1. lone Rh adatom at a square-microfaceted A step on Os(0001): r2SCAN+rVV10 distance to the nearest Os atom (at the step's foot) 2.57 Å, Bader charge (at the step's foot) -0.13 e, magnitude of its Hirshfeld spin moment (at the step's foot) 0.00 μB
2. zircon-type HfSiO4, Si(Hf)-N(O) pair, charge -2, spin 1/2, about C1 symmetry, nucleus: O with 1 Si at 1.59 Å and 1 Hf at 2.07 Å, 2.81 Å from the atom with the most spin: HSE net p spin on the atom (in its PAW sphere) 0.018 electrons
3. Si–O bond cleavage by aqueous HF2⁻ in the low-k organosilicate cluster model Si(CH3)(OH)2-OSiH3, 4 additional explicit water molecules, 1 M etchant, associative mechanism: ωB97M-V/SMD//B3LYP-D4 (remark: this method missed its lab check) Gibbs energy of the reactant complex relative to the separated reactants (25 °C) 13.1 kJ/mol, Gibbs energy of the first transition state relative to the separated reactants (Si-F forms, 25 °C) 51.6 kJ/mol, Gibbs energy of the intermediate relative to the separated reactants (adduct, 25 °C) 48.0 kJ/mol, Gibbs energy of the second transition state relative to the separated reactants (Si-O breaks and H transfer, 25 °C) 57.3 kJ/mol, Gibbs energy of the product complex relative to the separated reactants (25 °C) 19.6 kJ/mol
4. SiO2 on Si0.75Ge0.25(001) pseudomorphic to Si, Si atom (bonded to 4 Si at 2.37 to 2.61 Å; 2.1 Å from the defect's centre; 6.6 Å into the Si0.75Ge0.25 from the interface) at a Ge vacancy (charge -2; 7.7 Å into the Si0.75Ge0.25 from the interface) in a stack: HSE06 ΔSCF (remark: atoms' shifts narrowly missed their lab check; one small model of the interface; the alloy is an ordered stand-in; the frozen core made Si's shifts 12% too large in test molecules) core-level Si 2p binding-energy shift (relative to the same atom without the defect) -0.92 eV